Ga₄SeS₃ [Cm, #8] / rev-vdW-DF2 (remark: doubtful: it includes the strain energy of another functional's geometry) / formation energy: -0.68 eV per atom
MoTiSi₂ [P-6m2, #187] / PET-OMat-S (machine-learned potential) / formation energy: -0.37 eV per atom
Al₃In₂P₄As [Imm2, #44] / DFT (PBE) (remark: doubtful: it includes the strain energy of another functional's geometry) / formation energy: -0.48 eV per atom
MgCdI4 [C2/m], sheet, 1 layer / PET-OMat-S+D3(BJ) (machine-learned potential) / formation energy: -1.05 eV per atom
B2 AlRu [Pm-3m, #221] / DFT (PBEsol) / formation energy: -0.62 eV per atom; vs lab value: formation enthalpy = -120 kJ/mol
Zn3CdCl8 [R-3m], sheet, 1 layer / r2SCAN+D3(BJ) / formation energy: -1.31 eV per atom
AlGaSb₂ [R3m, #160] / PBEsol+D3 (remark: doubtful: it includes the strain energy of another functional's geometry) / formation energy: -0.11 eV per atom
Pb₄SSeTe₂ [Pmm2, #25] / SevenNet-l3i5 (machine-learned potential) / formation energy: -0.47 eV per atom
Al₃Si [P6₃/mmc, #194] / MACE-MPA-0 (machine-learned potential) / formation energy: 0.11 eV per atom
BiSbSeTe2 [R3m] / LAK (remark: doubtful: it includes the strain energy of another functional's geometry) / formation energy: -0.14 eV per atom
TaTiGe₂Si₂ [C2, #5] / DFT (LDA) (remark: doubtful: it includes the strain energy of another functional's geometry) / formation energy: -0.49 eV per atom
Ti₂PbBaO₆ [I4mm, #107] / r2SCAN+rVV10 / formation energy: -3.05 eV per atom
Ti₂GeO₆ [C2, #5] / LAK (remark: doubtful: it includes the strain energy of another functional's geometry) / formation energy: -2.79 eV per atom
Sn₂PbSSe₂ [P3m1, #156] / rVV10 (remark: doubtful: it includes the strain energy of another functional's geometry) / formation energy: -0.55 eV per atom
Sn₂SSe₃ [Pm, #6], 2D form, 1 layer / PBEsol+D3 (remark: doubtful: it includes the strain energy of another functional's geometry) / formation energy: -0.31 eV per atom
chalcopyrite MgSiP₂ / DFT (PBEsol) / formation energy: -0.42 eV per atom